At the LDA level, monoclinic (P21/c) Hf0.5Zr0.5O2 with Sc on 12.5% of the cation sites and compensating vacancies on 3.12% of the O sites (clamped to the polar phase's (001) plane at -2% biaxial strain, in its own lowest orientation, one quasi-random Hf14Zr14Sc4O62 cell) (remark: not checked against measurements) shows a shortest edge of the pseudocubic cell of 4.906 Å, a middle edge of the pseudocubic cell of 5.039 Å and a longest edge of the pseudocubic cell of 5.328 Å.